α-In2Se3-type monolayer AlInTe3 (Te-Al-Te-In-Te, bottom to top), the polar form is the one with its fourfold metal below, uniform polarization reversal at fixed lattice | GGA-PBEsol (remark: not checked against measurements; the gap closes away from the polar form, so it's sensitive to the k-mesh) | switching barrier (from the polar form): 35.66 meV per 5-atom cell | switching barrier (back from the reversed form): 108.40 meV per 5-atom cell
disilicon dinitride oxide (Si2N2O) (space group Cmc2_1), vanadium-for-silicon substitution, charge 0, spin 1/2, about C1 symmetry, nucleus: Si with 1 O at 1.62 Å and 3 N at 1.72 Å, 3.03 Å from the atom with the most spin, mean of 2 alike | HSE (remark: the isotropic part lacks core polarization) | isotropic ²⁹Si hyperfine coupling a: -27.9 MHz | axial ²⁹Si hyperfine coupling b (A∥ = a + 2b): -1.91 MHz
MoO2(acac)2 adsorbed on Mo(321) precovered with 5.4 CO per nm², 1.67 nm² cell, acac: acetylacetonate | rev-vdW-DF2 (remark: this method missed its lab check on clean surfaces) | adsorption energy (negative if bound): -4.95 eV
indium gallium zinc oxide (ZnInGaO4) (space group R3m), barium-for-indium substitution, ordered model, charge -1, no free-carrier scattering, 1e20 defects/cm³ | PBEsol (partly with r2SCAN force constants) + T-matrix and Boltzmann transport (remark: the same calculation in r2SCAN missed its lab check on dopants that give free carriers; the real, disordered material conducts heat much less well) | mean phonon-defect scattering rate from the mass change alone (0.5 THz): 0.00068 ns⁻¹ | mean phonon-defect scattering rate from the mass change alone (1 THz): 0.011 ns⁻¹ | mean phonon-defect scattering rate from the mass change alone (1.5 THz): 0.068 ns⁻¹ | mean phonon-defect scattering rate from the mass change alone (2 THz): 0.31 ns⁻¹ | mean phonon-defect scattering rate from the mass change alone (3 THz): 3.3 ns⁻¹ | mean phonon-defect scattering rate from the mass change alone (4 THz): 4.5 ns⁻¹
gallium nitride (GaN), cadmium–cadmium defect pair (Cd_Ga–Cd_Ga), in its lowest form at each charge | HSE (remark: not checked against measurements) | change in formation energy at a hydrostatic volume change of -1.5% (charge 0): 316 meV | change in formation energy at a hydrostatic volume change of +1.5% (charge 0): -309 meV | change in formation energy at -2% biaxial strain in the (001) plane (charge 0): 606 meV | change in formation energy at +2% biaxial strain in the (001) plane (charge 0): -670 meV | change in formation energy at -1% strain under uniaxial stress along [100] in the most favourable orientation (charge 0): 78 meV | change in formation energy at +1% strain under uniaxial stress along [100] in the most favourable orientation (charge 0): -132 meV
amorphous InGaO_x (In/Ga = 1/1), In atom (bonded to 5 O; 3.84 Å from the defect) (the lower in coupling of 2 such) at an O vacancy holding one H (charge +1; as H on metal; the missing O was bonded to 1 In and 2 Ga; nearest metals Ga at 1.6 Å, In at 2.1 Å, Ga at 2.1 Å, In at 3.5 Å and Ga at 3.7 Å) | r²SCAN (remark: such values missed their lab check, which had only other elements; a learned potential made the glass) | quadrupole coupling C_Q of ¹¹⁵In: 138 MHz | field-gradient asymmetry η: 0.83
fluorinated hexagonal La2O3(0001), with 15.0 F per nm², band of the antisymmetric La-O stretch of O bonded to three La (one mode per cell), 1.2 nm² cell | GGA-PBEsol (remark: such values missed their lab check in r2SCAN+rVV10; one of several forms of this termination) | harmonic wavenumber: 480 cm-1
amorphous indium gallium zinc oxide with an atomic ratio of In:Ga:Zn = 2:1:3, O atom (bonded to 3 In and 1 Zn at 1.99 to 2.21 Å) (the higher in coupling of 2 such), defect-free, quenched sample 5 | r²SCAN (remark: such values missed their lab check; a learned potential made the glass) | quadrupole coupling C_Q of ¹⁷O: 0.81 MHz | field-gradient asymmetry η: 0.79
aqueous oxidation of the Si-H bond of SiH2(CH3)-H (a cluster model of hydrogen-rich SiC or SiCO) by HO2⁻, 3 further explicit waters, etchant at 1 mol/L, multistep oxidation | ωB97M-V/SMD//B3LYP-D4 (remark: this method missed its lab check) | gas-phase electronic part of the Gibbs energy barrier at 25 °C: -14.6 kJ/mol | continuum solvation part of the Gibbs energy barrier at 25 °C: 54.6 kJ/mol | zero-point part of the Gibbs energy barrier at 25 °C: 2.6 kJ/mol | thermal enthalpy part of the Gibbs energy barrier at 25 °C: 0.5 kJ/mol | entropic (-TΔS) part of the Gibbs energy barrier at 25 °C: 44.5 kJ/mol
C on Si's site near the interface of SiO2 on the polar faces of 4H-SiC (model 3), 0.8 Å into the 4H-SiC from interface 1, the Si face, (0001), of 4H-SiC against SiO2, at a site bonded to 3 C + 1 O | HISS (remark: one site in one model; a metastable level in HSE06; the same calculation in HSE06 missed its lab check) | transition level above valence band of 4H-SiC (+1/0): 0.29 eV
ScF3(100) (5-fold-coordinated site), ligand transfer F* + HCOOH → HCOO* + HF, which hands HCOO to a top Sc atom (originally bonded to 5 F), 1.62 nm² cell | transition-state theory on r2SCAN+rVV10 (remark: this method missed its lab check on barriers; a lower path may exist) | log10 of the rate constant of crossing the barrier in s⁻¹ (from the adsorbed state, 150 °C): -7.1 | log10 of the rate constant of crossing the barrier in s⁻¹ (from the adsorbed state, 250 °C): -3.4 | log10 of the rate constant of crossing the barrier in s⁻¹ (from the adsorbed state, 350 °C): -0.8
gas-phase reaction RuH2(PF3)4 → RuH2(PF3)3 + PF3 | a collision-limit estimate on ωB97M(2)//PBE0-D3(BJ) (remark: not checked against measurements) | log10 of an upper bound on the high-pressure rate constant in s⁻¹ (200 °C): -2.6 | log10 of an upper bound on the high-pressure rate constant in s⁻¹ (300 °C): 1.3 | log10 of an upper bound on the high-pressure rate constant in s⁻¹ (400 °C): 4.0
bixbyite scandium oxide, tungsten interstitial | HSE | distance from the W atom to its nearest neighbour, O (charge 0): 2.18 Å
corundum (alumina), vanadium-for-aluminum substitution, in its lowest form at each charge | HSE (remark: the supercell may bias an open shell's anisotropy; not checked against measurements) | lowest principal value of the elastic dipole (positive if it expands the crystal) (charge 0): 6.4 eV | middle principal value of the elastic dipole (positive if it expands the crystal) (charge 0): 7.3 eV | highest principal value of the elastic dipole (positive if it expands the crystal) (charge 0): 7.3 eV
Se vacancy decorated with Cl near the amorphous HfO2/monolayer WSe2 interface, 1.6 Å into the monolayer WSe2 from interface 1 | HISS (remark: one site in one model; its depth differs with its charge; the same calculation in HSE06 missed its lab check) | transition level above valence band of monolayer WSe2 (+1/-1): 1.07 eV | transition level above valence band of monolayer WSe2 (-1/-2): 1.13 eV
amorphous In-Ga oxide (In:Ga = 2:1), In atom (bonded to 6 O; 3.53 Å from the defect) at an O vacancy with one H 2.6 Å away (charge -1; as H on metal; the missing O was bonded to 2 In and 1 Ga; the metals nearest to the vacant site are In at 1.4 Å, In at 1.9 Å, Ga at 2.2 Å, In at 3.4 Å and In at 3.4 Å) | r²SCAN (remark: not checked against measurements; a learned potential made the glass; metals trap two of the electrons, and in HSE06 such forms are almost never as stable as charge +1; without the cell's charged background, about 0.2 eV higher per unit of positive charge; with the core hole its sign may differ) | initial-state In 1s binding-energy shift (relative to its element's mean in the defect-free film): -0.28 eV | initial-state In 1s binding-energy shift (relative to the same atom without the defect): 0.05 eV